Calculations on the band of the Si-O stretch of OH bonded to Si (mixed with the bend of OH bonded to Si; motion of the slab's own bonds; the lower in wavenumber of 2 such; 3 modes per cell) at the reacting site before the step Al-O-H* + HfCl4 → Al-O-HfCl3* + HCl (earlier: AlMe3 monomer binds at O-H and loses Me as CH4, then H2O replaces the grafted group's Me with OH, releasing CH4 (twice)) on α-cristobalite SiO2(101) surface with 4.9 single silanol groups per nm² (cell covering 1.6 square nanometres) with rev-vdW-DF2 yield an average length of the stretching bonds of 1.646 Å.